## C4H10N2O4 in P2_12_12_1, under biaxial strain of -1% in the (001) plane
r2SCAN+D3(BJ) results
hole mass (harmonic mean over directions): 4.036 m_e

## gamma-Si3N4 in Fd-3m, -1.6% uniaxial strain along [110]
DFT-HSE06 results
remark: doubtful
hole mass (harmonic mean over directions): 0.707 m_e

## Ga2Li2Y in I4/mmm
PET-OMat-S (machine-learned potential) results
formation energy: -0.32 eV/atom

## Cu3Co in P4/nmm
DFT (LDA) results
remark: without LO-TO splitting
highest zone-center phonon frequency: 287 cm-1